DFT results

A surface Hf atom (bonded to 6 O, and to Cl of the adsorbate; 3.2 Å below the adsorbate-free surface's top heavy atom) beside intact adsorbed MoOCl4 on amorphous HfO₂ surface at a coverage of 6.7 OH per nm² (adsorbed at an areal density of 0.84/nm²) was studied in PBEsol ΔSCF on r2SCAN+rVV10 geometries (remark: its lab check passed, but had no case like this; one small patch, and a learned potential made the glass; its calibration, in a metal, may not carry over; at best metastable, as a reacted form is lower; a bond of the surface opens; less sure for a transition metal in a compound), where its Hf 4f7/2 core ionization energy (relative to the vacuum level of the surface with no adsorbate, calibrated using one experimental peak) equals 20.71 eV.